[DFT (PBEsol)] Al₉In₃S₁₄ (space group Pm) (remark: doubtful: the cell and its end members may not have kept one structure): enthalpy of mixing ΔH_mix from the P21/m end members In₆S₇ and Al₆S₇ = -12.21 meV atom⁻¹